Q: What does GGA-PBEsol give for interstitial B at the Σ5 (310)[001] symmetric tilt grain boundary in bcc Mo (one B atom per 0.31 nm² of boundary, pulled along its normal at 0 K with the lateral lattice held, 52-site bicrystal 5.2 Å across at its narrowest with boundaries 13 Å apart, strain counted from the clean bicrystal's length, tension positive)?
A: The σ_nn(ε = 0%) is -4.6 GPa, the σ_nn(ε = 3%) is 8.2 GPa, the σ_nn(ε = 6%) is 18.6 GPa, the σ_nn(ε = 9%) is 26.5 GPa, the σ_nn(ε = 12%) is 30.9 GPa and the σ_nn(ε = 15%) is 33.3 GPa.

Task: estimate the r²SCAN result for Te substituting for Cu at the Σ5 (310)[001] symmetric tilt grain boundary in fcc Cu (one Te atom per 0.20 nm² of boundary, pulled along its normal at 0 K with the lateral lattice held, 40-site bicrystal 3.6 Å across at its narrowest with boundaries 12 Å apart, strain counted from the clean bicrystal's length, tension positive).
Answer: σ_nn(ε = 0%) -7.1 GPa, σ_nn(ε = 3%) -1.5 GPa, σ_nn(ε = 6%) 3.2 GPa, σ_nn(ε = 9%) 7.1 GPa, σ_nn(ε = 12%) 9.1 GPa and σ_nn(ε = 15%) 10.2 GPa

Q: What does RPBE give for the Σ3 (111)[1-10] symmetric tilt grain boundary in bcc W (pulled along its normal at 0 K with the lateral lattice held, 30-site bicrystal 4.5 Å across at its narrowest with boundaries 14 Å apart, 520 eV cutoff, strain counted from the clean bicrystal's length, tension positive)?
A: The σ_nn(ε = 0%) is -0.2 GPa, the σ_nn(ε = 3%) is 10.2 GPa, the σ_nn(ε = 6%) is 19.1 GPa, the σ_nn(ε = 9%) is 26.4 GPa, the σ_nn(ε = 12%) is 31.7 GPa and the σ_nn(ε = 15%) is 35.6 GPa.

Q: What does r²SCAN give for the Σ5 (210)[001] symmetric tilt grain boundary in fcc Al (pulled along its normal at 0 K with the lateral lattice held, 32-site bicrystal 4.0 Å across at its narrowest with boundaries 15 Å apart, 450 eV cutoff, strain counted from the clean bicrystal's length, tension positive)?
A: The σ_nn(ε = 0%) is -0.2 GPa, the σ_nn(ε = 3%) is 3.2 GPa, the σ_nn(ε = 6%) is 6.1 GPa, the σ_nn(ε = 9%) is 8.4 GPa, the σ_nn(ε = 12%) is 9.5 GPa and the σ_nn(ε = 15%) is 10.3 GPa.

Task: estimate the GGA-PBEsol result for Tl substituting for Au at the Σ7 (321)[-111] symmetric tilt grain boundary in fcc Au (one Tl atom per 0.32 nm² of boundary, pulled along its normal at 0 K with the lateral lattice held, 44-site bicrystal 5.1 Å across at its narrowest with boundaries 12 Å apart, strain counted from the clean bicrystal's length, tension positive).
Answer: σ_nn(ε = 0%) -2.4 GPa, σ_nn(ε = 3%) 3.0 GPa and σ_nn(ε = 6%) 6.2 GPa

Task: estimate the GGA-PBEsol result for the Σ5 (310)[001] symmetric tilt grain boundary in fcc Ag (pulled along its normal at 0 K with the lateral lattice held, 40-site bicrystal 4.1 Å across at its narrowest with boundaries 13 Å apart, 450 eV cutoff, strain counted from the clean bicrystal's length, tension positive) (remark: not fully relaxed).
Answer: σ_nn(ε = 15%) 7.1 GPa